According to r2SCAN, PdScSi in #189 has a formation energy from the elements of -1.00 eV per atom.

According to r2SCAN+rVV10, Y2ZrS5 in Cmcm has a formation energy from the elements of -2.10 eV per atom.